Q: What does PBEsol give for the V₉Ir(010) surface [C2/m, no. 12] (4.2 Å thin film)?
A: The near-Fermi-level density of states (DOS, window half-width ≈ 0.2 eV) is 1.592 states/eV per atom.